Computed values

[r2SCAN+rVV10 shifted to the HSE06 gap] C8H19ClGaN (P-1): absorption threshold for vertical transitions at α = 1 μm⁻¹ = 6.22 eV, calculated optical absorption onset relative to Eg = 0.25 eV, absorption threshold for vertical transitions at α = 10 μm⁻¹ = 6.32 eV, direct contribution to the absorption coefficient at 589 nm = 0.00 per μm, theoretical maximum power conversion efficiency of a 0.5 μm thick solar cell from direct absorption = 0.0 %
[r2SCAN+rVV10 shifted to the HSE06 gap] FrRbBr2 (R-3m): absorption threshold for vertical transitions at α = 1 μm⁻¹ = 5.25 eV, calculated optical absorption onset relative to Eg = 0.03 eV, absorption threshold for vertical transitions at α = 10 μm⁻¹ = 6.10 eV, direct contribution to the absorption coefficient at 589 nm = 0.00 per μm, theoretical maximum power conversion efficiency of a 0.5 μm thick solar cell from direct absorption = 0.0 %
[r2SCAN shifted to the HSE06 gap] BaGd2PdO5 (P4/mbm): absorption threshold for vertical transitions at α = 1 μm⁻¹ = 4.10 eV, calculated optical absorption onset relative to Eg = 0.15 eV, absorption threshold for vertical transitions at α = 10 μm⁻¹ = 4.37 eV, direct contribution to the absorption coefficient at 589 nm = 0.00 per μm, theoretical maximum power conversion efficiency of a 0.5 μm thick solar cell from direct absorption = 0.0 %
[r2SCAN+rVV10 shifted to the HSE06 gap] Cs3SrCd2Br9 (P-3m1): absorption threshold for vertical transitions at α = 1 μm⁻¹ = 3.70 eV, calculated optical absorption onset relative to Eg = 0.32 eV, absorption threshold for vertical transitions at α = 10 μm⁻¹ = 4.80 eV, direct contribution to the absorption coefficient at 589 nm = 0.00 per μm, theoretical maximum power conversion efficiency of a 0.5 μm thick solar cell from direct absorption = 0.7 %
[r2SCAN shifted to the HSE06 gap] LaCuF6 (R-3m): absorption threshold for vertical transitions at α = 1 μm⁻¹ = 4.01 eV, calculated optical absorption onset relative to Eg = 0.06 eV, absorption threshold for vertical transitions at α = 10 μm⁻¹ = 4.04 eV, direct contribution to the absorption coefficient at 589 nm = 0.00 per μm, theoretical maximum power conversion efficiency of a 0.5 μm thick solar cell from direct absorption = 0.0 %
[r2SCAN shifted to the HSE06 gap] Ca6N3HCl2 (P-3m1): absorption threshold for vertical transitions at α = 1 μm⁻¹ = 3.44 eV, calculated optical absorption onset relative to Eg = 0.16 eV, absorption threshold for vertical transitions at α = 10 μm⁻¹ = 3.71 eV, direct contribution to the absorption coefficient at 589 nm = 0.00 per μm, theoretical maximum power conversion efficiency of a 0.5 μm thick solar cell from direct absorption = 1.8 %
[r2SCAN+rVV10 shifted to the HSE06 gap] Rb2Ac2HfS6 (C2/m): absorption threshold for vertical transitions at α = 1 μm⁻¹ = 3.62 eV, calculated optical absorption onset relative to Eg = 0.21 eV, absorption threshold for vertical transitions at α = 10 μm⁻¹ = 3.80 eV, direct contribution to the absorption coefficient at 589 nm = 0.00 per μm, theoretical maximum power conversion efficiency of a 0.5 μm thick solar cell from direct absorption = 0.8 %
[r2SCAN shifted to the HSE06 gap] BiTaO4 (I41/a): absorption threshold for vertical transitions at α = 1 μm⁻¹ = 4.80 eV, calculated optical absorption onset relative to Eg = 0.20 eV, absorption threshold for vertical transitions at α = 10 μm⁻¹ = 4.82 eV, direct contribution to the absorption coefficient at 589 nm = 0.00 per μm, theoretical maximum power conversion efficiency of a 0.5 μm thick solar cell from direct absorption = 0.0 %
[r2SCAN+rVV10 shifted to the HSE06 gap] C2H8MnN10 (P21): absorption threshold for vertical transitions at α = 1 μm⁻¹ = 4.30 eV, calculated optical absorption onset relative to Eg = 0.08 eV, absorption threshold for vertical transitions at α = 10 μm⁻¹ = 4.39 eV, direct contribution to the absorption coefficient at 589 nm = 0.00 per μm, theoretical maximum power conversion efficiency of a 0.5 μm thick solar cell from direct absorption = 0.0 %
[r2SCAN+rVV10 shifted to the HSE06 gap] BaSrMgSe3 (Pnma): absorption threshold for vertical transitions at α = 1 μm⁻¹ = 3.46 eV, calculated optical absorption onset relative to Eg = 0.43 eV, absorption threshold for vertical transitions at α = 10 μm⁻¹ = 3.92 eV, direct contribution to the absorption coefficient at 589 nm = 0.00 per μm, theoretical maximum power conversion efficiency of a 0.5 μm thick solar cell from direct absorption = 1.4 %
[r2SCAN shifted to the HSE06 gap+SOC] AgBiMo2O8 (I-4): absorption threshold for vertical transitions at α = 1 μm⁻¹ = 3.10 eV, calculated optical absorption onset relative to Eg = 0.10 eV, absorption threshold for vertical transitions at α = 10 μm⁻¹ = 4.02 eV, direct contribution to the absorption coefficient at 589 nm = 0.00 per μm, theoretical maximum power conversion efficiency of a 0.5 μm thick solar cell from direct absorption = 3.3 %
[r2SCAN+U shifted to the HSE06 gap] RbMn3AlO8 (Cm): absorption threshold for vertical transitions at α = 1 μm⁻¹ = 3.28 eV, calculated optical absorption onset relative to Eg = 0.02 eV, absorption threshold for vertical transitions at α = 10 μm⁻¹ = 3.69 eV, direct contribution to the absorption coefficient at 589 nm = 0.00 per μm, theoretical maximum power conversion efficiency of a 0.5 μm thick solar cell from direct absorption = 2.2 %
[r2SCAN shifted to the HSE06 gap] SrPdF6 (R-3): absorption threshold for vertical transitions at α = 1 μm⁻¹ = 4.63 eV, calculated optical absorption onset relative to Eg = 0.10 eV, absorption threshold for vertical transitions at α = 10 μm⁻¹ = 4.87 eV, direct contribution to the absorption coefficient at 589 nm = 0.00 per μm, theoretical maximum power conversion efficiency of a 0.5 μm thick solar cell from direct absorption = 0.0 %
[r2SCAN shifted to the HSE06 gap] CaSiF6 (R-3): absorption threshold for vertical transitions at α = 1 μm⁻¹ = 10.73 eV, calculated optical absorption onset relative to Eg = 0.57 eV, absorption threshold for vertical transitions at α = 10 μm⁻¹ = 11.17 eV, direct contribution to the absorption coefficient at 589 nm = 0.00 per μm, theoretical maximum power conversion efficiency of a 0.5 μm thick solar cell from direct absorption = 0.0 %
[r2SCAN+rVV10 shifted to the HSE06 gap] C7H5Cl2N3 (P-1): absorption threshold for vertical transitions at α = 1 μm⁻¹ = 4.30 eV, calculated optical absorption onset relative to Eg = 0.26 eV, absorption threshold for vertical transitions at α = 10 μm⁻¹ = 4.42 eV, direct contribution to the absorption coefficient at 589 nm = 0.00 per μm, theoretical maximum power conversion efficiency of a 0.5 μm thick solar cell from direct absorption = 0.0 %
[r2SCAN+rVV10 shifted to the HSE06 gap] Ba3Ga2Se6 (C2/c): absorption threshold for vertical transitions at α = 1 μm⁻¹ = 3.32 eV, calculated optical absorption onset relative to Eg = 0.38 eV, absorption threshold for vertical transitions at α = 10 μm⁻¹ = 3.67 eV, direct contribution to the absorption coefficient at 589 nm = 0.00 per μm, theoretical maximum power conversion efficiency of a 0.5 μm thick solar cell from direct absorption = 2.2 %
[r2SCAN+U+rVV10 shifted to the HSE06 gap] Na2MnSnCl6 (R3): absorption threshold for vertical transitions at α = 1 μm⁻¹ = 4.33 eV, calculated optical absorption onset relative to Eg = 0.11 eV, absorption threshold for vertical transitions at α = 10 μm⁻¹ = 4.40 eV, direct contribution to the absorption coefficient at 589 nm = 0.00 per μm, theoretical maximum power conversion efficiency of a 0.5 μm thick solar cell from direct absorption = 0.0 %
[r2SCAN shifted to the HSE06 gap+SOC] Rb2PbBr4 (Pbam): absorption threshold for vertical transitions at α = 1 μm⁻¹ = 3.49 eV, calculated optical absorption onset relative to Eg = 0.34 eV, absorption threshold for vertical transitions at α = 10 μm⁻¹ = 3.85 eV, direct contribution to the absorption coefficient at 589 nm = 0.00 per μm, theoretical maximum power conversion efficiency of a 0.5 μm thick solar cell from direct absorption = 1.1 %
[r2SCAN+rVV10 shifted to the HSE06 gap] Pb2Cu3O2(NO3)2(SeO3)2 (Cmc21): absorption threshold for vertical transitions at α = 1 μm⁻¹ = 3.62 eV, calculated optical absorption onset relative to Eg = 0.22 eV, absorption threshold for vertical transitions at α = 10 μm⁻¹ = 4.04 eV, direct contribution to the absorption coefficient at 589 nm = 0.00 per μm, theoretical maximum power conversion efficiency of a 0.5 μm thick solar cell from direct absorption = 0.8 %
[r2SCAN+rVV10 shifted to the HSE06 gap] RaAl2Se4 (I422): absorption threshold for vertical transitions at α = 1 μm⁻¹ = 4.14 eV, calculated optical absorption onset relative to Eg = 0.06 eV, absorption threshold for vertical transitions at α = 10 μm⁻¹ = 4.92 eV, direct contribution to the absorption coefficient at 589 nm = 0.00 per μm, theoretical maximum power conversion efficiency of a 0.5 μm thick solar cell from direct absorption = 0.0 %
[r2SCAN+U shifted to the HSE06 gap] CoTi2O2(PO4)2 (P21/c): absorption threshold for vertical transitions at α = 1 μm⁻¹ = 4.23 eV, calculated optical absorption onset relative to Eg = 0.20 eV, absorption threshold for vertical transitions at α = 10 μm⁻¹ = 4.58 eV, direct contribution to the absorption coefficient at 589 nm = 0.00 per μm, theoretical maximum power conversion efficiency of a 0.5 μm thick solar cell from direct absorption = 0.0 %
[r2SCAN+U shifted to the HSE06 gap] Ni3CoF8 (C222): absorption threshold for vertical transitions at α = 1 μm⁻¹ = 5.20 eV, calculated optical absorption onset relative to Eg = 0.19 eV, absorption threshold for vertical transitions at α = 10 μm⁻¹ = 6.62 eV, direct contribution to the absorption coefficient at 589 nm = 0.00 per μm, theoretical maximum power conversion efficiency of a 0.5 μm thick solar cell from direct absorption = 0.0 %
[r2SCAN shifted to the HSE06 gap] Na3PdH5 (P4/mbm): absorption threshold for vertical transitions at α = 1 μm⁻¹ = 3.51 eV, calculated optical absorption onset relative to Eg = 0.10 eV, absorption threshold for vertical transitions at α = 10 μm⁻¹ = 4.41 eV, direct contribution to the absorption coefficient at 589 nm = 0.00 per μm, theoretical maximum power conversion efficiency of a 0.5 μm thick solar cell from direct absorption = 1.1 %
[r2SCAN shifted to the HSE06 gap] AgTeO3 (P21/c): absorption threshold for vertical transitions at α = 1 μm⁻¹ = 3.39 eV, calculated optical absorption onset relative to Eg = 0.05 eV, absorption threshold for vertical transitions at α = 10 μm⁻¹ = 3.51 eV, direct contribution to the absorption coefficient at 589 nm = 0.00 per μm, theoretical maximum power conversion efficiency of a 0.5 μm thick solar cell from direct absorption = 1.7 %
[r2SCAN shifted to the HSE06 gap+SOC] Na2PbBr4 (Cmmm): absorption threshold for vertical transitions at α = 1 μm⁻¹ = 3.66 eV, calculated optical absorption onset relative to Eg = 0.15 eV, absorption threshold for vertical transitions at α = 10 μm⁻¹ = 3.80 eV, direct contribution to the absorption coefficient at 589 nm = 0.00 per μm, theoretical maximum power conversion efficiency of a 0.5 μm thick solar cell from direct absorption = 0.6 %
[r2SCAN shifted to the HSE06 gap] Ca2CuF6 (P42/mnm): absorption threshold for vertical transitions at α = 1 μm⁻¹ = 4.62 eV, calculated optical absorption onset relative to Eg = 0.15 eV, absorption threshold for vertical transitions at α = 10 μm⁻¹ = 7.63 eV, direct contribution to the absorption coefficient at 589 nm = 0.00 per μm, theoretical maximum power conversion efficiency of a 0.5 μm thick solar cell from direct absorption = 0.0 %
[r2SCAN+rVV10 shifted to the HSE06 gap] C8H20N6O4S2 (P-1): absorption threshold for vertical transitions at α = 1 μm⁻¹ = 4.35 eV, calculated optical absorption onset relative to Eg = 0.11 eV, absorption threshold for vertical transitions at α = 10 μm⁻¹ = 6.21 eV, direct contribution to the absorption coefficient at 589 nm = 0.00 per μm, theoretical maximum power conversion efficiency of a 0.5 μm thick solar cell from direct absorption = 0.0 %
[r2SCAN+rVV10 shifted to the HSE06 gap] CuSO3 (C2/m): absorption threshold for vertical transitions at α = 1 μm⁻¹ = 2.81 eV, calculated optical absorption onset relative to Eg = 0.03 eV, absorption threshold for vertical transitions at α = 10 μm⁻¹ = 2.83 eV, direct contribution to the absorption coefficient at 589 nm = 0.00 per μm, theoretical maximum power conversion efficiency of a 0.5 μm thick solar cell from direct absorption = 6.9 %
[r2SCAN+rVV10 shifted to the HSE06 gap] C3H13CaO11P (P21): absorption threshold for vertical transitions at α = 1 μm⁻¹ = 7.06 eV, calculated optical absorption onset relative to Eg = 0.37 eV, absorption threshold for vertical transitions at α = 10 μm⁻¹ = 7.89 eV, direct contribution to the absorption coefficient at 589 nm = 0.00 per μm, theoretical maximum power conversion efficiency of a 0.5 μm thick solar cell from direct absorption = 0.0 %
[r2SCAN+rVV10 shifted to the HSE06 gap] C10H18N4O2 (P21212): absorption threshold for vertical transitions at α = 1 μm⁻¹ = 5.98 eV, calculated optical absorption onset relative to Eg = 0.18 eV, absorption threshold for vertical transitions at α = 10 μm⁻¹ = 6.30 eV, direct contribution to the absorption coefficient at 589 nm = 0.00 per μm, theoretical maximum power conversion efficiency of a 0.5 μm thick solar cell from direct absorption = 0.0 %
[r2SCAN+U shifted to the HSE06 gap] BaLa2NiO5 (Immm): absorption threshold for vertical transitions at α = 1 μm⁻¹ = 4.46 eV, calculated optical absorption onset relative to Eg = 0.94 eV, absorption threshold for vertical transitions at α = 10 μm⁻¹ = 4.97 eV, direct contribution to the absorption coefficient at 589 nm = 0.00 per μm, theoretical maximum power conversion efficiency of a 0.5 μm thick solar cell from direct absorption = 0.0 %
[r2SCAN shifted to the HSE06 gap] Yb6NpO12 (R-3): absorption threshold for vertical transitions at α = 1 μm⁻¹ = 3.66 eV, calculated optical absorption onset relative to Eg = 0.02 eV, absorption threshold for vertical transitions at α = 10 μm⁻¹ = 3.86 eV, direct contribution to the absorption coefficient at 589 nm = 0.00 per μm, theoretical maximum power conversion efficiency of a 0.5 μm thick solar cell from direct absorption = 0.7 %